| Formula | Symmetry | System | Method | Remark | Result |
|---|---|---|---|---|---|
| Zr<sub>4</sub>CoGa | P4/mcc | (110)-oriented surface, 9.2 Å thick film | r²SCAN | - | mean nearest-neighbour distance 2.650 Å; slab thickness d between the centres of the outermost atoms 8.333 Å; shortest interatomic contact 2.426 Å |
| ThPo<sub>2</sub>Br<sub>2</sub> | C2/m | (110)-oriented surface, 11.8 Å thick film | GGA-PBEsol | - | mean nearest-neighbour distance 2.934 Å; slab thickness d between the centres of the outermost atoms 12.45 Å; shortest interatomic contact 2.709 Å |
| UMn<sub>4</sub>P<sub>2</sub> | P4<sub>2</sub>/mnm | (100)-oriented surface, 10.4 Å thick film | GGA-PBEsol | doubtful: the cells may be in different spin or electronic states, so their differences needn't come from the stated change | mean nearest-neighbour distance 2.325 Å; slab thickness d between the centres of the outermost atoms 9.781 Å; shortest interatomic contact 2.231 Å |
| Sr<sub>3</sub>Ga<sub>4</sub> | Immm | (100)-oriented surface, 4.3 Å thick film | r²SCAN | - | mean nearest-neighbour distance 2.736 Å; slab thickness d between the centres of the outermost atoms 2.338 Å; shortest interatomic contact 2.355 Å |
| ordered Sn<sub>0.8</sub>Ge<sub>0.2</sub>Te | I4 | (100)-oriented surface, 19.7 Å thick film | HSE | - | mean nearest-neighbour distance 2.908 Å; slab thickness d between the centres of the outermost atoms 19.01 Å; shortest interatomic contact 2.752 Å |
| PuOF | P4/nmm | (100) surface, 7.8 Å film | GGA-PBEsol | - | mean nearest-neighbour distance 2.272 Å; slab thickness d between the centres of the outermost atoms 5.783 Å; shortest interatomic contact 2.186 Å |
| Sc<sub>4</sub>Zr<sub>5</sub> | I4/mmm | (101)-oriented surface, 8.1 Å thick film | r²SCAN | - | mean nearest-neighbour distance 3.011 Å; slab thickness d between the centres of the outermost atoms 6.640 Å; shortest interatomic contact 2.813 Å |
| ScCu<sub>3</sub>Ga<sub>2</sub> | P6<sub>3</sub>/mmc | (10-10)-oriented surface, 3.6 Å thick film | r²SCAN | - | mean nearest-neighbour distance 2.482 Å; slab thickness d between the centres of the outermost atoms 2.381 Å; shortest interatomic contact 2.386 Å |
| ZrTaC | C2/m | (110) surface, 6.1 Å film | r²SCAN | - | mean nearest-neighbour distance 2.145 Å; slab thickness d between the centres of the outermost atoms 5.226 Å; shortest interatomic contact 2.069 Å |
| Ca<sub>2</sub>Mn<sub>2</sub>P<sub>2</sub>N | C2/m | (010)-oriented surface, 5.5 Å thick film | GGA-PBEsol | - | mean nearest-neighbour distance 2.080 Å; slab thickness d between the centres of the outermost atoms 3.773 Å; shortest interatomic contact 1.716 Å |
| ScPtPdZn | I-4m2 | (100)-oriented surface, 4.1 Å thick film | r²SCAN | - | mean nearest-neighbour distance 2.566 Å; slab thickness d between the centres of the outermost atoms 2.393 Å; shortest interatomic contact 2.544 Å |
| Co<sub>3</sub>Ni<sub>2</sub>Ag | P-6m2 | (11-20)-oriented surface, 3.8 Å thick film | GGA-PBEsol | - | mean nearest-neighbour distance 2.349 Å; slab thickness d between the centres of the outermost atoms 3.030 Å; shortest interatomic contact 2.220 Å |
| Ir<sub>2</sub>Ni<sub>8</sub>Zn | C2/m | (001)-oriented surface, 10.9 Å thick film | r²SCAN | - | mean nearest-neighbour distance 2.441 Å; slab thickness d between the centres of the outermost atoms 10.17 Å; shortest interatomic contact 2.412 Å |
| LaScCu₄(101̄0) slab | P6/mmm | t_film = 3.7 Å | r²SCAN | - | mean nearest-neighbour distance 2.627 Å; slab thickness d between the centres of the outermost atoms 2.432 Å; shortest interatomic contact 2.432 Å |
| CdGa4Bi4S | R3m | (010) surface, 4.4 Å film | r²SCAN | - | mean nearest-neighbour distance 2.592 Å; slab thickness d between the centres of the outermost atoms 3.018 Å; shortest interatomic contact 2.251 Å |
| CdAlAsSe | R3m | (11-20) surface, 8.2 Å film | HSE | - | mean nearest-neighbour distance 2.459 Å; slab thickness d between the centres of the outermost atoms 6.804 Å; shortest interatomic contact 2.367 Å |
| LaPdZnGa<sub>2</sub> | I-4m2 | (100)-oriented surface, 6.5 Å thick film | r²SCAN | - | mean nearest-neighbour distance 2.621 Å; slab thickness d between the centres of the outermost atoms 4.859 Å; shortest interatomic contact 2.438 Å |
| MoPt2Ge3 | Pmc21 | (110) surface, 10.1 Å film | r²SCAN | - | mean nearest-neighbour distance 2.481 Å; slab thickness d between the centres of the outermost atoms 9.912 Å; shortest interatomic contact 2.448 Å |
| TbRu2P2 | I4/mmm | (100) surface, 6.0 Å film | GGA-PBEsol | - | mean nearest-neighbour distance 2.430 Å; slab thickness d between the centres of the outermost atoms 4.128 Å; shortest interatomic contact 2.256 Å |
| Mg<sub>2</sub>InBi | Pmmn | (100)-oriented surface, 10.5 Å thick film | GGA-PBEsol | doubtful: the cell's symmetry or starting geometry may have kept it from a lower structure | mean nearest-neighbour distance 3.087 Å; slab thickness d between the centres of the outermost atoms 7.955 Å; shortest interatomic contact 3.050 Å |
| CsRbBr<sub>2</sub>F<sub>2</sub> | I4mm | (100)-oriented surface, 6.2 Å thick film | HSE | - | mean nearest-neighbour distance 2.475 Å; slab thickness d between the centres of the outermost atoms 4.964 Å; shortest interatomic contact 2.331 Å |
| LuVO3 | Pnma | (001) surface, 5.1 Å film | r²SCAN | - | mean nearest-neighbour distance 1.971 Å; slab thickness d between the centres of the outermost atoms 4.138 Å; shortest interatomic contact 1.854 Å |
| CsRbO<sub>2</sub>Cl | Cm | (010)-oriented surface, 4.9 Å thick film | r²SCAN | - | mean nearest-neighbour distance 2.313 Å; slab thickness d between the centres of the outermost atoms 2.737 Å; shortest interatomic contact 1.334 Å |
| Ag<sub>2</sub>Te<sub>2</sub>S | C2/m | (010)-oriented surface, 8.5 Å thick film | GGA-PBEsol | - | mean nearest-neighbour distance 2.486 Å; slab thickness d between the centres of the outermost atoms 7.554 Å; shortest interatomic contact 2.376 Å |
| Ag<sub>3</sub>Sn | - | (100) film, approximately 9 Å in thickness, {11-20}-oriented in the parent hexagonal frame, copper in place of the outermost silver | GGA-PBEsol | - | mean nearest-neighbour distance 2.624 Å; vertical height h between the lowest and highest atoms 7.487 Å; d<sub>NN</sub> between a substituted site and the rest of the film 2.490 Å |
| CoAu<sub>2</sub>AgIn | P3m1 | (11-20)-oriented surface, 4.3 Å thick film | r²SCAN | - | mean nearest-neighbour distance 2.656 Å; slab thickness d between the centres of the outermost atoms 2.854 Å; shortest interatomic contact 2.579 Å |
| ZrNb<sub>2</sub>Mo | P4/mmm | (110)-oriented surface, 6.8 Å thick film | r²SCAN | - | mean nearest-neighbour distance 2.763 Å; slab thickness d between the centres of the outermost atoms 4.664 Å; shortest interatomic contact 2.660 Å |
| Ti2FePt | P4/mmm | (110) surface, 6.0 Å film | r²SCAN | - | mean nearest-neighbour distance 2.536 Å; slab thickness d between the centres of the outermost atoms 4.307 Å; shortest interatomic contact 2.404 Å |
| IrNiO<sub>4</sub> | P2/c | (001)-oriented surface, 7.5 Å thick film | r²SCAN | - | mean nearest-neighbour distance 1.872 Å; slab thickness d between the centres of the outermost atoms 6.589 Å; shortest interatomic contact 1.812 Å |
| Ta2Co3Au2 | R-3m | (0001) surface, 19.9 Å film | r²SCAN | - | mean nearest-neighbour distance 2.502 Å; slab thickness d between the centres of the outermost atoms 18.61 Å; shortest interatomic contact 2.399 Å |
| Sc<sub>2</sub>Pt<sub>4</sub>AlGe | Amm2 | (010)-oriented surface, 8.8 Å thick film | r²SCAN | - | mean nearest-neighbour distance 2.565 Å; slab thickness d between the centres of the outermost atoms 7.561 Å; shortest interatomic contact 2.435 Å |
| ScPt<sub>4</sub>Al<sub>3</sub> | R-3m | (11-20)-oriented surface, 8.6 Å thick film | r²SCAN | - | mean nearest-neighbour distance 2.562 Å; slab thickness d between the centres of the outermost atoms 6.477 Å; shortest interatomic contact 2.489 Å |